## Ti₃Ir₂Sn₃ (space group P6̄2m), substitutional Hf impurity at the Ti site (Hf_{Ti}), 1/9 substitution
DFT-PBEsol results
substitution energy: 0.0 eV

## TlSbSe₂ (space group P1), substitutional As impurity at the Se site (As_{Se}) (site 1 of 8), 1/16 substitution
DFT-PBEsol results
substitution energy: 1.3 eV

## Hf₂ZrC₂N (space group P3m1), substitutional Mo impurity at the Hf site (Mo_{Hf}) (next to 3 C and 3 N), 1/8 substitution
BEEF-vdW results
substitution energy: 2.9 eV

## TaWS₂Se₂ (space group P3m1), substitutional Sb impurity at the W site (Sb_{W}), 1/4 substitution
SevenNet-l3i5 (machine-learned potential) results
remark: doubtful: it includes the strain energy of another functional's geometry
substitution energy: 3.5 eV

## melilite-type Ca₂MgSi₂O₇, substitutional Au impurity at the Mg site (Au_{Mg}), 1/4 substitution
MACE-MPA-0 (machine-learned potential) results
substitution energy: 6.8 eV

## NaBiZr₂O₆ (space group R3), substitutional Sn impurity at the Bi site (Sn_{Bi}), 1/4 substitution
DFT (LDA) results
remark: doubtful: it includes the strain energy of another functional's geometry
substitution energy: 0.3 eV

## Cd₆S₅Se (space group P4̄m2), substitutional Hg impurity at the Cd site (Hg_{Cd}) (site 1 of 3), 1/12 substitution
r2SCAN+D3(BJ) results
remark: doubtful: it includes the strain energy of another functional's geometry
substitution energy: 1.2 eV

## TaMo₄Se₁₀ (space group P1), substitutional vanadium impurity at the Mo site (site 3 of 4), 1/8 substitution
MACE-MPA-0 (machine-learned potential) results
remark: doubtful: it includes the strain energy of another functional's geometry
substitution energy: -0.1 eV

## TiPtTe₄ (space group P3̄m1), substitutional Al impurity at the Pt site (Al_{Pt}), 1/4 substitution
rVV10 results
substitution energy: 0.2 eV

## Sb₄Te₃ (space group R3̄m), substitutional Cd impurity at the Sb site (Cd_{Sb}) (3-fold site), 1/16 substitution
TM results
remark: doubtful: it includes the strain energy of another functional's geometry
substitution energy: 0.6 eV

## Al₄Zr₂C₅ (space group R3̄m), substitutional La impurity at the Zr site (La_{Zr}), 1/8 substitution
DFT-HSE06 results
remark: doubtful: it includes the strain energy of another functional's geometry
substitution energy: 4.2 eV

## TiIrGe (space group P6₃/mmc), substitutional Ta impurity at the Ti site (Ta_{Ti}), 1/12 substitution
r2SCAN+rVV10 results
substitution energy: 0.9 eV

## Be₂Zn₂STe₃ (space group P4̄m2), substitutional Cu impurity at the Be site (Cu_{Be}), 1/8 substitution
BEEF-vdW results
substitution energy: 0.8 eV

## CdI2-type TiTe₂, substitutional Ta impurity at the Ti site (Ta_{Ti}), 1/9 substitution
vdW-DF3-opt1 results
substitution energy: 1.2 eV

## Zn₂TiO₄ (space group P4₃22), substitutional Te impurity at the Zn site (Te_{Zn}) (6-fold site), 1/8 substitution
r2SCAN+D3(BJ)-ATM results
substitution energy: 5.7 eV

## HgTl4S2 (space group P-1), As substituting for S, 1 in 10
r2SCAN+rVV10+SOC results
remark: doubtful: it includes the strain energy of another functional's geometry
substitution energy: 1.8 eV